Simulation summary

r²SCAN run on ZnInF5 (space group C2/c), neutral He interstitial, 28-atom cell finished: largest shift of a host atom = 0.221 Å
rigid-ion Morse (force field) run on calcium magnesium titanium oxide (CaMgTi2O6) (space group #31) finished: bulk modulus = 182 GPa
AM05 run on K4ICl3 (space group Pm-3m) finished: bulk modulus = 14 GPa
SevenNet-0 (machine-learned potential) run on In-Sn compound In2Sn (space group #12), (110)-oriented surface, thickness t = 8.4 Å finished: surface energy = 0.24 J/m²
r2SCAN+D3(BJ)-ATM run on HfGaAl (space group P4/nmm), (001) surface, 20.9 Å film finished: computed band gap = 0.00 eV
MACE-MPA-0 (machine-learned potential) run on copper cobalt sulfide (CuCoS2) (space group #166) finished: lowest optical phonon at the zone centre (negative if imaginary) = 83.42 cm⁻¹
r²SCAN run on Ti4Mn4VFe3Al4 (space group P-43m) (remark: doubtful) finished: reflectance at 589 nm = 50.48 %, refractive index at 589 nm = 2.794, refractive index at 193 nm = 1.361
GGA-PBEsol run on barium strontium rhodium oxide (BaSr2RhO5) (space group #71), (010)-oriented surface, thickness t = 11.9 Å finished: work function = 3.95 eV
GGA-PBEsol run on Sn3Ge4Se2Te5 (space group #8) finished: computed gap between filled and empty levels = 0.092 eV
GGA-PBEsol run on Cr-Pd-Au compound CrPd2Au (space group #123) finished: magnetic moment = 0.82 μB per atom
r²SCAN run on zirconium tantalum antimonide (Zr5TaSb2) (space group #15), neutral Ta monovacancy (V_Ta), periodic cell with 32 atoms finished: mean outward shift of the defect site's first shell of neighbours = -0.005 Å, largest shift of a host atom = 0.178 Å
GGA-PBEsol run on Mg-Ni-Cu compound Mg2NiCu (space group #225), (110)-oriented surface, thickness t = 4.3 Å finished: surface energy = 1.08 J/m²
r²SCAN run on TlHSnF6 (space group #1), Sb replacing Sn (Sb_Sn), substitution level 1/4 (remark: doubtful: it includes the strain energy of another functional's geometry) finished: substitution energy = 1.72 eV
GGA-PBEsol run on Be3HgZn2Te6 (space group Cm) (remark: doubtful) finished: electron effective mass = 0.39 electron masses
HSEsol run on NiLaSiN (space group #129), O replacing N (O_N), substitution level 1/8 finished: density of states within about 0.4 eV of the Fermi level = 0.338 states/eV per atom
HSE run on strontium copper bismuth selenide (SrCuBiSe3) (space group #11), (010)-oriented surface, thickness t = 4.1 Å finished: mean distance to the nearest neighbour = 2.568 Å, distance between the film's outermost nuclei = 2.588 Å, shortest distance between two atoms = 2.387 Å
r²SCAN run on cesium nickel chloride (Cs2NiCl5) (space group #107), (100)-oriented surface, thickness t = 14.4 Å finished: surface energy = 0.14 J/m²
HISS run on Ca-Ni-In compound CaNi2In2 (space group #2) (remark: doubtful: it relaxed to a cell whose proportions differ from the given one's by over 8%) finished: density of states within about 0.4 eV of the Fermi level = 0.360 states/eV per atom
GGA-PBEsol run on strontium manganese iron oxide (Sr2MnFeO6) (space group #123), neutral Sr monovacancy (V_Sr), periodic cell with 40 atoms finished: density of states within about 0.4 eV of the Fermi level = 0.408 states/eV per atom, spin polarisation near the Fermi level = 42.21 %, net spin moment of the cell = 25.28 μB, largest spin moment on one atom = 2.586 μB
PET-MAD-S 1.6 (machine-learned potential) run on ordered Si0.5Ge0.25Sn0.25 (space group #160), Sb replacing Sn (Sb_Sn) (site 1 of 2), substitution level 1/8 finished: substitution energy = 0.27 eV
r2SCAN+D3(BJ) run on ScSb3Se4Te2 (space group Pm), sheet, 1 layer finished: cleavage energy = 0.37 J/m²
MACE-MPA-0 (machine-learned potential) run on tantalum vanadium germanide (TaV2Ge6) (space group #21) finished: formation energy = -0.18 eV per atom
HISS run on Ga3As2Sb (space group #157) finished: computed band gap = 0.74 eV
r²SCAN run on CaZrV2O8 (space group I-4m2), (100) surface, 3.5 Å film finished: ionization energy = 7.39 eV